Task: estimate the r2SCAN+rVV10//rev-vdW-DF2 result for the reaction CH2NCCH* → CHCNCH* + H* on Ru(10-11) (remark: not checked against measurements).
Answer: surface reaction energy ΔE, each adsorbate in its own cell 0.00 eV

Q: What does r2SCAN+rVV10 give for the reaction [C4H10O3P]* + Ru(PhEt)(Et-chd) → [C4H10O3P]Ru(PhEt)* + Et-chd (Ru(PhEt)(Et-chd) = (1-ethyl-1,4-cyclohexadiene)(ethylbenzene)ruthenium) at a full inhibitor layer of butylphosphonic acid (bound by BuPO3H2 + OH* → PC4H10O3* + H2O; 3.4 per nm²) on amorphous SiO2 surface with an OH density of 4.1 nm⁻² (supercell area of 1.45 nm²) (remark: not checked against measurements; one patch of a glass that a learned potential made; the slab has a lower form)?
A: The overall reaction energy, separated reactants to separated products is 2.77 eV.

Q: What does rev-vdW-DF2 give for MoOI3(a) → MoOI2(a) + I(a) on the Mo(110) surface with a preadsorbed oxygen density of 8.0 atoms/nm² (A = 1.12 nm²) (remark: this method puts whole depositions too far uphill; the layer rearranges into a higher form than its reference, and a lower one may exist)?
A: The surface reaction energy ΔE, each adsorbate in its own cell is -0.23 eV.

Task: estimate the optB88-vdW//rev-vdW-DF2 result for the dissociation of adsorbed BHCl2 into adsorbed BCl2 and H on Rh(111) (remark: not checked against measurements).
Answer: surface reaction energy ΔE, each adsorbate in its own cell -0.27 eV

Task: estimate the r2SCAN+rVV10 result for the reaction [C4H7O]* + MoF6 → F* + [C4H7O]MoF5* at a full inhibitor layer of butanal (bound by butanal → C4H7O* + ½ H2; 5.6 per nm²), less one molecule per cell, on bare TiN(100) (1.78 nm² cell) (remark: not checked against measurements).
Answer: reaction energy to the adsorbed products, relative to the separated reactants -2.53 eV